Simulation summary

| formula | symmetry | theory | magnitude of the O spin magnetic moment with spin-orbit coupling [μB] | total spin magnetization with SOC [μB per formula unit] |
|---|---|---|---|---|
| CaBi₂GaO₆ | #146 | r²SCAN | 0.13 | 1.00 |